Computed values

We ran DFT-r2SCAN on CsIn(CO3)2 (space group C2/c) and found that its cell volume per atom is 14.3 Å3/atom.